Simulation summary

formula	space group	functional	calculated VBM–CBM gap [eV]
Ba8 Br4 N1 P3	R$\bar{3}$m	HSE06	1.78
C$_6$H$_4$N$_2$O$_2$S$_3$	P2$_1$/c	HSE06	4.10
RbZn2(SeO3)2(OH)	P-1	HSE06	5.82
K3 La2 O6 Y1	C2/m	HSE06	5.24
Ag1 Br6 Mn1 Tl2	C2/m	HSE06	0.00
La2MgVO6	R-3	HSE06	2.80
Br6 Cs2 Na1 Tl1	Fm$\bar{3}$m	r2SCAN+rVV10	1.28
Ag1 Cl8 Na2 Sn1	P$\bar{1}$	r2SCAN+rVV10	0.64